Computed values

| Crystal | Space group | Case | Theory | Remark | Result |
|---|---|---|---|---|---|
| unsupported ML h-BN | - | recoil ejection of N from the surface, recoil of the topmost N atom (3 N-B bonds to the surface) at 50° to the outward normal, random open azimuth, 4.06 nm² supercell at 0 K | r2SCAN molecular dynamics | it probably has to squeeze past another atom | threshold recoil energy 21.1 eV; ratio of the threshold recoil energy to the frozen-atom removal energy 1.60 |
| ferroelectric orthorhombic (Pca2_1) Hf₀.₇₅Zr₀.₂₅O₂ with 6.25% uncompensated oxygen vacancies (per O site) | - | fully relaxed, one Hf₂₄Zr₈O₆₀ SQS, uniform switching through the tetragonal P4_2/nmc structure | r2SCAN | not checked against measurements | switching barrier 83.0 meV per formula unit; energy of the reversed state relative to the start, with the dopants left in place 11.6 meV per formula unit |
| reaction TaCpN* → Ta(Cp)* + N* on N-terminated ε-TaN(10-11) | - | - | rev-vdW-DF2 | this method missed its lab check; the saddle has no imaginary mode on a rigid slab | activation barrier from the adsorbed reactant 1.06 eV |
| monoclinic hafnium oxide | P2₁/c | defect pair of a Ti dopant on a Hf site and a Ca dopant on a Hf site (Ti(Hf)–Ca(Hf)), energetically preferred configuration in each charge state | r2SCAN | the pair may not be bound; its two charges lie on unlike sites or axes; not checked against measurements | transition level above valence band (-2/-3) 3.91 eV; pressure coefficient of the transition level's height above the valence band (-2/-3) 27 meV/GPa; pressure coefficient of the transition level's depth below the conduction band (-2/-3) -22 meV/GPa |
| *CH₃N(CH)CH₂CH(CH₃)O + *O → *CH₃N(C)CH₂CH(CH₃)O + *OH on Ni(111) | - | - | r2SCAN+rVV10//rev-vdW-DF2 | not checked against measurements | reaction energy (each species adsorbed separately) -0.70 eV |
| amorphous In-Ga oxide (In:Ga = 3:1) | - | O atom (neighbours In at 2.06 Å (which has 5 O), In at 2.09 Å (6 O), In at 2.11 Å (5 O)), defect-free, quenched sample 6, 1 eV broadening, energy scale calibrated to ZnO's measured peak | r2SCAN with a full core hole | not checked against measurements; a learned potential made the glass | peak cross-section of the O K-edge absorption (1st of 2 peaks) 1.13 Mb; peak cross-section of the O K-edge absorption (2nd of 2 peaks) 0.80 Mb |
| silicon vacancy at the calcium/silicon-terminated (101̄1) face of CaSi₂ in the R3̄m structure | - | bulk-terminated, minimum-surface-energy termination | RPBE | the same calculation in r2SCAN missed its lab check on pure metals' adatoms; may depend on the cell's size; uses lower magnetic states in which it wasn't relaxed; this ideal face wouldn't be stable in equilibrium | migration barrier (along [010]) 0.99 eV; activation energy of diffusion, formation plus migration (along [010], stoichiometric crystal at 300 °C) 1.44 eV |
| the reaction (CH3)3CNH2* → CH3C(CH2)(CH3)NH2* + H* on Rh(111) precovered with 1.9 (Cp) per nm² | - | 1.57 nm² cell | rev-vdW-DF2 | this method missed its lab check on clean surfaces' barriers; the clean surface's cell may differ in width | energy of the transition state less that on the clean surface, both relative to the gas 0.33 eV |